rVV10 run on ordered W0.5Mo0.5Se2 (P-6m2, hexagonal) finished: volume per atom = 21.3 Å³/atom
rMS-RPBEl run on TiTaVC2 (C2, monoclinic) finished: electronic density of states near the Fermi level (within about 0.4 eV) = 0.452 states/eV per atom, energy of mixing ΔE_mix (reference states: TiTa2C2 and TiV2C2, both in space group Immm) = 32.86 meV/atom
optB86b-vdW run on Ti3NbB4 (Cm, monoclinic) finished: electronic density of states near the Fermi level (within about 0.4 eV) = 0.492 states/eV per atom
HSE06 run on PdZn2 (P-3m1) finished: electronic density of states near the Fermi level (within about 0.2 eV) = 0.270 states/eV per atom, Fermi velocity averaged over the Fermi surface = 10.66 10⁵ m/s